## near-interface W vacancy in the amorphous Al<sub>2</sub>O<sub>3</sub>/monolayer WSe<sub>2</sub> stack, 3.2 Å into monolayer WSe<sub>2</sub> from interface 2, site bonded to 6 Se
HISS results
remark: one site in one model; a metastable level in HSE06; includes a wider rearrangement of the stack; the carrier is trapped on other atoms nearby; not converged with the cell's size; a broken-symmetry spin state; the same calculation in HSE06 missed its lab check
energy separation from the monolayer WSe<sub>2</sub> VBM up to the (-2/-3) transition level: 1.05 eV